Simulation summary

Formula  Space group  Functional  Result
CaLi2  Fd-3m  r²SCAN  plasma frequency 5.80 eV; rms Fermi velocity 7.19 ×10⁵ m/s; resistivity times mean free path 11.0 ×10⁻¹⁶ Ω m²
AsLaO3  R3m  r²SCAN  distance to the next valence band 0.19 eV
NbFe4Cu  F-43m  r²SCAN  absorption of a small sphere in water (400 to 700 nm) 12 μm²/μm³; absorption of a small sphere in water (700 to 1350 nm) 3.7 μm²/μm³
S10Ti5V  P-1  r²SCAN  mean Bader charge (Ti) 1.79 e; mean Bader charge (V) 1.41 e; mean Bader charge (S) -1.04 e
YSc2  Cm  r²SCAN  magnetisation 0.28 T; spin polarisation at Fermi level -9 %
Br4CeTl  C2/c  r2SCAN+U  energy above hull 49 meV/atom; density 4.81 g/cm³
C9H14N3O10S3Tb  P-1  r2SCAN+rVV10  electron density of states mass 8.0 m_e; effective density of conduction states at 300 K 5.7e+20 per cm³; distance to the next conduction band 0.00 eV; hole mass 9.2 m_e; hole density of states mass 7.5 m_e; effective density of valence states at 300 K 5.2e+20 per cm³
AuBa2Ga  R3m  r2SCAN+rVV10  interband ε2 (3 eV) 3.0; interband ε2 (5 eV) 4.7
LiN2PtSr2  Pmmm  r²SCAN  wavelength (dip in reflectance) 490 nm; reflectance (dip in reflectance) 27 %
RbGeBr2F  P21/m  r2SCAN+rVV10 shifted to the HSE06 gap  onset of direct absorption at 1 per μm 4.50 eV; computed onset above band gap 0.09 eV; onset of direct absorption at 10 per μm 4.86 eV; direct absorption at 589 nm 0.00 per μm; efficiency of an ideal solar cell 0.5 μm thick by direct absorption 0.0 %
F8PuRbSn2  P2/m  r2SCAN+rVV10 shifted to the HSE06 gap  onset of direct absorption at 1 per μm 5.12 eV; computed onset above band gap 1.50 eV; onset of direct absorption at 10 per μm 6.25 eV; direct absorption at 589 nm 0.00 per μm; efficiency of an ideal solar cell 0.5 μm thick by direct absorption 0.0 %
GdOsRhSi2  I-4m2  r²SCAN  sizes of spin moments (with spin-orbit coupling, Gd) 7.06 μB